DFT results

Within rev-vdW-DF2, an adlayer of atomic Si on Mo(111) (1.2 nm² cell) (remark: lies above a mixture of thinner and denser layers in rev-vdW-DF2) is found to have an average formation energy per adsorbate at a coverage of 2.5 nm⁻², relative to gas-phase SiH4 and H2 of -1.91 eV. NH2/IrSi(011), Si-terminated (axes b < a < c) (lateral cell area: 1.57 nm²) was studied in rev-vdW-DF2 (remark: not checked against measurements; the surface itself rearranges), where its average formation energy per adsorbate at a coverage of 7.6 nm⁻², relative to gas-phase NH3 and H2 equals -0.64 eV, its average formation energy per adsorbate at a coverage of 10.2 nm⁻², relative to gas-phase NH3 and H2 equals -0.46 eV, its average formation energy per adsorbate at a coverage of 12.7 nm⁻², relative to gas-phase NH3 and H2 equals -0.29 eV and its average formation energy per adsorbate at a coverage of 13.3 nm⁻², relative to gas-phase NH3 and H2 equals -0.23 eV. an adlayer of atomic F on Al-terminated Al3Ta(110) (1.4 nm² cell) was studied in optB88-vdW//rev-vdW-DF2 (remark: not checked against measurements; the surface itself rearranges; may be far too high, as forms that rebuild the surface were set aside), where its E_form per adsorbate (mean, 15.1 nm⁻², F2(g) reference) equals -4.45 eV, its E_form per adsorbate (mean, 18.6 nm⁻², F2(g) reference) equals -4.37 eV and its E_form per adsorbate (mean, 20.1 nm⁻², F2(g) reference) equals -4.35 eV. Within r2SCAN+rVV10//rev-vdW-DF2, CN* on Al-terminated γ-TiAl(110) (lateral cell area: 1.37 nm²) (remark: not checked against measurements; the surface itself rearranges; lies above a mixture of thinner and denser layers in rev-vdW-DF2; the slab's lower magnetic state isn't used) is found to have a coverage-dependent average formation energy per adsorbate, θ = 5.8 nm⁻², relative to CH4, NH3 and H2 in the gas phase of 1.66 eV and a coverage-dependent average formation energy per adsorbate, θ = 7.3 nm⁻², relative to CH4, NH3 and H2 in the gas phase of 1.65 eV. Within RPBE//rev-vdW-DF2, an adlayer of Cp on Si-terminated tetragonal MoSi2(112) (lateral cell area: 1.65 nm²) (remark: not checked against measurements; the surface itself rearranges; a forced packing, past saturation) is found to have an average formation energy per adsorbate at a coverage of 6.1 nm⁻², relative to gas-phase CH4 and H2 of 7.98 eV. an adlayer of CH3O on Ir(111) (1.03 nm² cell) was studied in rev-vdW-DF2, where its coverage-dependent average formation energy per adsorbate, θ = 1.0 nm⁻², relative to CH4, H2O and H2 in the gas phase equals 1.13 eV, its coverage-dependent average formation energy per adsorbate, θ = 2.9 nm⁻², relative to CH4, H2O and H2 in the gas phase equals 1.11 eV, its coverage-dependent average formation energy per adsorbate, θ = 4.8 nm⁻², relative to CH4, H2O and H2 in the gas phase equals 1.12 eV, its coverage-dependent average formation energy per adsorbate, θ = 5.8 nm⁻², relative to CH4, H2O and H2 in the gas phase equals 1.13 eV, its coverage-dependent average formation energy per adsorbate, θ = 6.8 nm⁻², relative to CH4, H2O and H2 in the gas phase equals 1.12 eV and its coverage-dependent average formation energy per adsorbate, θ = 7.8 nm⁻², relative to CH4, H2O and H2 in the gas phase equals 1.18 eV. Within RPBE//rev-vdW-DF2, an adlayer of N(CH3)2 on Si-terminated C54-TiSi2(111) (1.36 nm² cell) (remark: not checked against measurements) is found to have a coverage-dependent average formation energy per adsorbate, θ = 0.7 nm⁻², relative to CH4, NH3 and H2 in the gas phase of 2.11 eV, a coverage-dependent average formation energy per adsorbate, θ = 2.2 nm⁻², relative to CH4, NH3 and H2 in the gas phase of 2.12 eV, a coverage-dependent average formation energy per adsorbate, θ = 2.9 nm⁻², relative to CH4, NH3 and H2 in the gas phase of 2.13 eV, a coverage-dependent average formation energy per adsorbate, θ = 3.7 nm⁻², relative to CH4, NH3 and H2 in the gas phase of 2.21 eV and a coverage-dependent average formation energy per adsorbate, θ = 5.1 nm⁻², relative to CH4, NH3 and H2 in the gas phase of 2.59 eV. Within optB88-vdW//rev-vdW-DF2, CH2CHCH2/NiSi(111), Ni/Si-terminated surface (lateral cell area: 1.16 nm²) (remark: not checked against measurements) is found to have an average formation energy per adsorbate at a coverage of 0.9 nm⁻², relative to gas-phase CH4 and H2 of 1.16 eV, an average formation energy per adsorbate at a coverage of 1.7 nm⁻², relative to gas-phase CH4 and H2 of 1.20 eV, an average formation energy per adsorbate at a coverage of 2.6 nm⁻², relative to gas-phase CH4 and H2 of 1.23 eV, an average formation energy per adsorbate at a coverage of 3.5 nm⁻², relative to gas-phase CH4 and H2 of 1.78 eV and an average formation energy per adsorbate at a coverage of 5.2 nm⁻², relative to gas-phase CH4 and H2 of 2.35 eV. Within rev-vdW-DF2, an adlayer of acac on Al-terminated θ-CuAl2(001) (1.46 nm² cell, acac: acetylacetonate) (remark: not checked against measurements) is found to have a coverage-dependent average formation energy per adsorbate, θ = 0.7 nm⁻², relative to CH4, H2O and H2 in the gas phase of 2.55 eV. Br adatom layer on the (111) face of rhodium (lateral cell area: 1.01 nm²) was studied in optB88-vdW//rev-vdW-DF2, where its E_form per adsorbate (mean, 1.0 nm⁻², Br2(g) reference) equals -2.12 eV, its E_form per adsorbate (mean, 3.0 nm⁻², Br2(g) reference) equals -2.11 eV, its E_form per adsorbate (mean, 4.0 nm⁻², Br2(g) reference) equals -2.10 eV, its E_form per adsorbate (mean, 5.0 nm⁻², Br2(g) reference) equals -2.04 eV, its E_form per adsorbate (mean, 6.0 nm⁻², Br2(g) reference) equals -1.96 eV and its E_form per adsorbate (mean, 7.0 nm⁻², Br2(g) reference) equals -1.90 eV. Within r2SCAN+rVV10//rev-vdW-DF2, Si-terminated TiSi(210) (lattice parameters b < c < a) covered with atomic carbon (lateral cell area: 0.97 nm²) (remark: not checked against measurements) is found to have an average formation energy per adsorbate at a coverage of 1.0 nm⁻², relative to gas-phase CH4 and H2 of 2.18 eV. an adlayer of atomic H on Co/Si-terminated CoSi2(110) (1.21 nm² cell) was studied in rev-vdW-DF2 (remark: not checked against measurements; the surface itself rearranges; at best metastable in rev-vdW-DF2), where its E_form per adsorbate (mean, 23.9 nm⁻², H2(g) reference) equals 0.00 eV.